DFT results

When WCrV in No. 42 is calculated with LAK (remark: doubtful: it includes the strain energy of another functional's geometry), the ΔH_mix relative to V2W (I4/mmm) and Cr2W (I4/mmm) is -73.53 meV per atom.